[r²SCAN] interstitial F at the Σ9 (221)[1-10] symmetric tilt grain boundary in fluorite CoSi2, 0.79 solute atoms per nm² (remark: not checked against measurements): segregation energy relative to the equivalent site in bulk CoSi₂ (negative if bound), most stable site = -0.38 eV